[HSE06+D3(BJ)//r²SCAN+rVV10] 2-atom Mo cluster adsorbed on Cl-passivated Si(100)-2×1, one Cl bonded to every dimer atom, best structure found, including reacted configurations (remark: the same calculation in r2SCAN+rVV10 missed its lab check; may include a change of the surface itself; it reacts with the surface, and a lower structure may well be missing): average binding energy per atom of the supported cluster, free-atom reference (positive = bound) = 3.81 eV
[rev-vdW-DF2//r²SCAN+rVV10] W (110), bare, reaction [C4H11O3Si]H* + HfCl4 → [C4H11O3Si]HfCl3* + HCl at a full inhibitor layer of butyltrihydroxysilane (bound by Si(nBu)(OH)3 → SiC4H11O3* + ½ H2; 5.4 per nm²), 1.48 nm² of surface per supercell (remark: not checked against measurements; a product has no bond to the surface, and might desorb; the separated products may be too high): reaction energy from the separated reactants to the separated products = 1.08 eV
[r²SCAN+rVV10] Ru (0001), bare, reaction CoCp(CO)2 → Co(C5H5)(CO)* + CO* (CoCp(CO)2 = dicarbonyl(cyclopentadienyl)cobalt) at a full inhibitor layer of butanethiol (bound by BuSH → C4H9S* + ½ H2; 5.7 per nm²), less one molecule per cell,, 1.57 nm² of surface per supercell (remark: not checked against measurements; the inhibitors move aside, over an unknown barrier; the top may be a constrained point on the way into the layer): apparent barrier (transition state vs. separated reactants) = 0.71 eV
[rev-vdW-DF2] surface-bound CH3C(CH2)(CH3)N on silicon-terminated Mo3Si(110): total net Bader charge summed over the adsorbate atoms = -1.74 e, work function shift on adsorption at 1 adsorbate per 1.35 nm² = -0.44 eV, ω_max of the adsorbate (harmonic) = 3015 1/cm
[DFT (r2SCAN)] ZnInGaO4 [R3m], Ti at the Ga position (Ti(Ga)), ordered cell, defect charge +1: Ti off-site displacement Δr = 0.01 Å
[PBE0-D3(BJ)] gas-phase reaction Al(CH3CH(CH2)CH3)2I → AlH(CH3CH(CH2)CH3)I + CH3C(CH2)CH3: magnitude of the imaginary frequency at the transition state = 628 1/cm, C–H distance in the transition state, breaking bond = 1.737 Å, Al–C distance in the transition state, breaking bond = 2.079 Å, length of the forming Al-H bond in the transition state = 1.658 Å
[DFT (r2SCAN)] W atom inserted into amorphous Ti42Si8N50, inserted into the largest voids, then relaxed, average over sites (remark: not checked against measurements; a learned potential made the glass; the glass settled further at some sites): heat of solution relative to bulk W = 1.09 eV
[r²SCAN on r²SCAN+rVV10 geometries] organosilica glass (SiCOH) with Si:CH3 = 3:2 (model composition Si27C18O45H54), reaction Si-CH3 + HBr → Si-Br + CH4 of one molecule with one Si-CH3 bond, one bond selected for low E_product, r = 1.85 Å, θ(Si–C–X) = 111°/111°/111°, nearest neighbors of attacked Si: 3 O and 1 C, of leaving C: 3 H and 1 Si (remark: not checked against measurements; the glass is a bond-switching model): insertion energy of the intact molecule from the gas phase to a site beside the bond in the empty glass = 0.17 eV
[optB88-vdW on rev-vdW-DF2 geometries] bare (111)-oriented Cu2O surface, ordered monolayer of the carboxylic acid C13H23F3O2 (R-COOH → RCOO* + H*, R = 12,12,12-trifluorododecyl, H* on a surface anion), areal density 3.23 nm⁻², 1-molecule supercell (remark: not checked against measurements; a non-stoichiometric surface may be more stable; protons moved, so the layer isn't quite the equation's product; includes a rearrangement of the surface): grafting energy per molecule from the vapour onto the ungrafted surface (favourable when negative) = -2.96 eV
[rev-vdW-DF2] AlH3(N(CH3)3) adsorbed on Al-terminated θ-CuAl2(001) (remark: this method missed its lab check on binding energies): Gibbs adsorption energy within the harmonic approximation at 200 °C and 10 Pa = -0.38 eV, Gibbs adsorption energy within the harmonic approximation at 300 °C and 10 Pa = -0.10 eV, Gibbs adsorption energy within the harmonic approximation at 400 °C and 10 Pa = 0.17 eV
[harmonic transition-state theory on optB88-vdW//rev-vdW-DF2] bond-breaking step that turns adsorbed Ti(NH)I3 into adsorbed TiNI3 plus hydrogen adatom on N/Ti-terminated TiN(100) (remark: the same calculation in rev-vdW-DF2 missed its lab check on barriers): log10(kf/s⁻¹) at 200 °C = -3.4, log10(kf/s⁻¹) at 300 °C = -0.6, log10(kf/s⁻¹) at 400 °C = 1.4, lg(k_rev/s⁻¹) at 300 °C, site-normalised, unit coverages = 6.5
[r²SCAN ΔSCF on r²SCAN+rVV10 geometries] surface-hydroxylated m-HfO2(-111) (2.3 OH_t and 2.3 OH_br per nm²), N atom (bonded to 2 C) of intact adsorbed 1,2,4-triazole, at a coverage of 0.76/nm² (remark: its lab check passed, but had no case like this): N 1s XPS binding energy referred to the vacuum level of the surface before adsorption and calibrated to a single measured peak = 404.38 eV